Compound	Symmetry	Case	Functional	Result
Ca5FeSi6O18	P-1	at 300 K	r2SCAN+U	lattice heat conductivity 3.3 W/(m·K); isotopically pure κph 3.3 W/(m·K); polycrystalline lattice thermal conductivity (100 nm grain size) 2.6 W/(m·K); lattice component of thermal diffusivity 1.5 mm²/s; CV 2.20 MJ/(m³ K); anharmonic phonon linewidth as a percentage of phonon frequency (weighted by heat capacity) 3.0
BaSiP2	C2/c, No. 15	for T = 300 K	r2SCAN+rVV10	phonon thermal conductivity in the a direction inside one 100 nm grain 1.1 W/(m·K); lattice contribution to the thermal conductivity along b within one grain of size 100 nm 1.1 W/(m·K); lattice contribution to the thermal conductivity along c within one grain of size 100 nm 0.50 W/(m·K)
Mg4B6O12S	I-43m	-	r2SCAN	enthalpy of formation -2.68 eV/atom
MgGeAs2	I-42d	electrons	PBEsol on HSE06 bands	300 K drift mobility 3700 cm² V⁻¹ s⁻¹; weighted mobility μw at 300 K 130 cm² V⁻¹ s⁻¹; diffusion coefficient D at 300 K 96 cm²/s; τm(300 K) 250 fs; percentage of resistivity due to acoustic-phonon scattering, rounded to the nearest 5 percent 5; conductivity effective mass m*c at T = 300 K 0.12 mₑ
Mg2SiO4	Fd-3m, No. 227	hole transport	r2SCAN + SOC	thermoelectric power at 900 K and a carrier density of 1e+18 cm⁻³ 935 μV K⁻¹; thermoelectric power at 900 K and a carrier density of 1e+19 cm⁻³ 737 μV K⁻¹; thermoelectric power at 900 K and a carrier density of 1e+20 cm⁻³ 538 μV K⁻¹; thermoelectric power at 900 K and a carrier density of 1e+21 cm⁻³ 340 μV K⁻¹
HfTi2Pd4Sb4	I-42m	-	r2SCAN	maximum thickness-shear electromechanical coupling coefficient k² 0.1 %; maximum effective transverse piezoelectric coefficient e31,f 0.10 C/m²; maximum energy harvesting figure of merit 0.05 GPa
Sr2Co(OH)6	P21/c, No. 14	-	r2SCAN+U and HSE06	centre of the most intense infrared absorption band 3635 1/cm; highest infrared intensity among the vibrational modes 732 km/mol; total IR intensity 7001 km/mol; highest polar longitudinal optical phonon frequency 3718 1/cm
CoRuF6	R-3, No. 148	-	r2SCAN+U	specific heat cv at 298 K 0.601 J/g·K